formula, system, method, remark, result
SiO2 in the amorphous state, "reaction Si-O + HF → Si-F + H-O of one molecule with one Si-O bond, at one 1.63 Å bond picked for a low transition state, with the attacked Si bonded to 4 O, and the leaving O to 2 Si at an angle of 125° to the bond", PBE0-D3(BJ) on r²SCAN+rVV10 geometries, a learned potential made the glass, "calculated supercell bandgap at the Γ point prior to insertion of the molecule 8.24 eV; calculated Γ-point electronic gap of the cell in the initial state (molecule in place, not yet reacted) 8.24 eV; calculated electronic gap of the cell at k = 0 in the transition state (TS) 8.19 eV; calculated product-state energy gap of the cell at the Gamma point 8.26 eV"
clean (110) surface of AlAs, "reaction Al(CH3)3(g) → Al(CH3)2* + CH3* (dissociative adsorption; Al(CH3)2 goes to the As atom and CH3 to the Al atom) at two bonded surface atoms (bare Al and bare As), 1.36 nm² cell", HSE06-D3(BJ)//r²SCAN+rVV10, not checked against measurements, adsorption energy before reaction (negative if bound) -1.82 eV; product energy referenced to the separated reactants -1.84 eV
Y-doped wurtzite Al0.67Sc0.33N with Y on 4.17% of cation sites, "stress-free, one quasi-random Al30Sc16Y2N48 cell, uniform polarization reversal through the layered hexagonal structure", r²SCAN+rVV10, not checked against measurements, "polarization switching barrier 88.9 meV per formula unit; ΔE between final and initial polarization states, E_final − E_initial, with dopants kept on their original sites 1.3 meV per formula unit"
bare Cu(111), "Ge atom (in C3H9GeO3; bonded to 3 O, and to Cu of the surface) of reacted Ge(OMe)4 (split into C3H9GeO3 (on Cu) and CH3O (on Cu)), coverage 1.14 per nm²", r²SCAN+rVV10, other products may be lower, length of the shortest germanium–oxygen bond 1.79 angstrom; length of the longest germanium–oxygen bond 1.85 angstrom; distance from adsorbate Ge to the bonded surface Cu atom 2.30 angstrom; vertical position with respect to the top non-H surface atom prior to adsorption 2.1 angstrom